| crystal | space group | method | energy of formation [eV per atom] |
|---|---|---|---|
| InPd<sub>5</sub>Sb | P4/mmm | r2SCAN | -0.51 |
| Ta<sub>2</sub>Ca<sub>3</sub>S<sub>8</sub> | P2<sub>1</sub>/c | r2SCAN | -1.67 |